Simulation summary

Formula, Case, Method, Result
the gas-phase silylation Ir(acac)(cod) + SiH4 → Ir(SiH3)(cod) + Hacac, "Hacac: acetylacetone (enol), acac: acetylacetonate, cod: 1,5-cyclooctadiene", ωB97X-D3(BJ), "entropy of the singlet transition state for step 2 of 2 relative to the separated reactants at 298 K and 1 bar -142.3 J/(mol K); ΔZPE‡ relative to separated reactants (singlet path, step 2 of 2) 0.8 kJ/mol"
gas-phase ligand exchange between NbBr5 and Al(CH3)3 to form Nb(CH3)Br4 and Al(CH3)2Br, -, ωB97X-D3(BJ), "entropy of the singlet transition state for step 2 of 2 relative to the separated reactants at 298 K and 1 bar -193.5 J/(mol K); ΔZPE‡ relative to separated reactants (singlet path, step 2 of 2) 8.6 kJ/mol"
addition WOCl4(g) + BH3(g) → WH(BH2O)Cl4(g), -, ωB97X-D3(BJ), "entropy of the singlet transition state for step 1 of 2 relative to the separated reactants at 298 K and 1 bar -127.4 J/(mol K); ΔZPE‡ relative to separated reactants (singlet path, step 1 of 2) 9.6 kJ/mol"
gas-phase ligand exchange Ir(acac)(CO)2 + Si2H6 → IrH(CO)2 + CH3C(O)CHC(CH3)OSiH2SiH3, acac: acetylacetonate, ωB97X-D3(BJ), "entropy of the singlet transition state for step 2 of 2 relative to the separated reactants at 298 K and 1 bar -166.4 J/(mol K); ΔZPE‡ relative to separated reactants (singlet path, step 2 of 2) 3.0 kJ/mol"